{"compound": "TaMo2", "space_group": "Fmmm", "system": "(100) surface, 6.3 Å film", "method": "r2SCAN+SOC", "electron work function [eV]": 3.86}
{"compound": "W6Mo(110) slab", "space_group": "No. 12", "system": "film 13.0 angstroms in thickness", "method": "DFT-PBEsol", "electron work function [eV]": 4.63}